1. MoTaW$_2$ (P4mm), at the lattice parameters of TiTaW$_2$: GGA-PBEsol D(E) averaged from about 0.2 eV below to about 0.2 eV above E$_F$ 0.432 states/eV per atom, average v$_F$ 7.333 10⁵ m/s, Drude plasma energy ħω_p averaged over directions 7.236 eV, ω$_p$ (basal plane) 7.318 eV, intraband plasma frequency ω$_p$ (E ∥ c) 7.069 eV, direction-averaged ρλ 8.503 10⁻¹⁶ Ω m²
2. TaGe3 (I4/mmm): vdW-DF2 D(E) averaged from about 0.2 eV below to about 0.2 eV above E$_F$ 0.700 states/eV per atom, average v$_F$ 5.259 10⁵ m/s
3. MoTiC$_2$ (R$\bar{3}$m), at the lattice parameters of MoVC$_2$: DFT-LDA D(E) averaged from about 0.2 eV below to about 0.2 eV above E$_F$ 0.321 states/eV per atom, average v$_F$ 5.504 10⁵ m/s
4. CaSn2Sb2 (P-3m1), on the lattice of CaZn2Sb2: GGA-PBEsol D(E) averaged from about 0.2 eV below to about 0.2 eV above E$_F$ 0.486 states/eV per atom, Drude plasma energy ħω_p averaged over directions 4.578 eV, ω$_p$ (basal plane) 4.129 eV, intraband plasma frequency ω$_p$ (E ∥ c) 5.364 eV, direction-averaged ρλ 16.73 10⁻¹⁶ Ω m², ρλ figure of merit for basal-plane transport 19.77 10⁻¹⁶ Ω m²
5. 1T-LiTiS2 (P-3m1), +1.6% biaxial strain in the (11-20) plane, other dimensions held: GGA-PBEsol D(E) averaged from about 0.2 eV below to about 0.2 eV above E$_F$ 0.504 states/eV per atom, average v$_F$ 3.775 10⁵ m/s, Drude plasma energy ħω_p averaged over directions 3.790 eV, direction-averaged ρλ 14.62 10⁻¹⁶ Ω m², energy relative to the unstrained structure 4.127 meV/atom, mean in-plane stress σ$_∥$ (positive = tensile) 2.568 GPa
6. TaSiC$_2$ (R3m): r²SCAN D(E) averaged from about 0.2 eV below to about 0.2 eV above E$_F$ 0.358 states/eV per atom, average v$_F$ 3.821 10⁵ m/s
7. γ-titanium aluminide, -1.6% [110] uniaxial strain: DFT-LDA D(E) averaged from about 0.2 eV below to about 0.2 eV above E$_F$ 0.911 states/eV per atom, average v$_F$ 3.704 10⁵ m/s, Drude plasma energy ħω_p averaged over directions 5.096 eV, direction-averaged ρλ 8.211 10⁻¹⁶ Ω m², energy relative to the unstrained structure 1.085 meV/atom, σ (uniaxial, tension positive) -1.410 GPa
8. B2 AuZn (Pm-3m): r²SCAN D(E) averaged from about 0.2 eV below to about 0.2 eV above E$_F$ 0.222 states/eV per atom, average v$_F$ 15.90 10⁵ m/s, Drude plasma energy ħω_p averaged over directions 9.725 eV, direction-averaged ρλ 8.190 10⁻¹⁶ Ω m²
9. AlB2-type TaB2 (P6/mmm), +1.8% shear strain between [1-100] and [0001]: PBEsol+SOC D(E) averaged from about 0.2 eV below to about 0.2 eV above E$_F$ 0.320 states/eV per atom, average v$_F$ 8.706 10⁵ m/s
10. ZrRu$_3$ (Pm$\bar{3}$m): RPBE+SOC D(E) averaged from about 0.2 eV below to about 0.2 eV above E$_F$ 1.073 states/eV per atom, average v$_F$ 4.693 10⁵ m/s
11. PtCu$_3$ (Pmmm): PBEsol+SOC D(E) averaged from about 0.2 eV below to about 0.2 eV above E$_F$ 0.378 states/eV per atom, average v$_F$ 5.985 10⁵ m/s
12. Nb₂WHfN₄ (P6̄m2): r²SCAN D(E) averaged from about 0.2 eV below to about 0.2 eV above E$_F$ 0.360 states/eV per atom, Hill shear modulus 182.1 GPa, VRH Young's modulus 460.6 GPa, elastic constant C$_{11}$ 599.3 GPa, elastic constant C$_{12}$ 209.2 GPa, elastic constant C$_{13}$ 177.6 GPa
13. face-centered cubic iridium: optB88-vdW D(E) averaged from about 0.2 eV below to about 0.2 eV above E$_F$ 0.959 states/eV per atom, average v$_F$ 7.639 10⁵ m/s
14. Pt$_2$Ga$_3$ (P$\bar{3}$m1), +1.5% (0001) biaxial strain: r²SCAN D(E) averaged from about 0.2 eV below to about 0.2 eV above E$_F$ 0.224 states/eV per atom, Drude plasma energy ħω_p averaged over directions 5.381 eV, ω$_p$ (basal plane) 5.798 eV, intraband plasma frequency ω$_p$ (E ∥ c) 4.432 eV, direction-averaged ρλ 16.69 10⁻¹⁶ Ω m², ρλ figure of merit for basal-plane transport 14.81 10⁻¹⁶ Ω m²
15. LaRu$_2$P$_2$ (I4/mmm), at the lattice parameters of LaNi$_2$P$_2$: GGA-PBE D(E) averaged from about 0.2 eV below to about 0.2 eV above E$_F$ 0.421 states/eV per atom
16. rock-salt TiN (Fm-3m): GGA-PBEsol D(E) averaged from about 0.2 eV below to about 0.2 eV above E$_F$ 0.401 states/eV per atom, average v$_F$ 7.362 10⁵ m/s, Drude plasma energy ħω_p averaged over directions 7.915 eV, direction-averaged ρλ 5.963 10⁻¹⁶ Ω m²; vs experiment: plasma energy 7 eV